Simulation summary

Formula	Symmetry	Case	Method	Volume [Å³ per atom]
Ba2Lu2O5	No. 123	P = 8 GPa	r²SCAN+SOC	16.0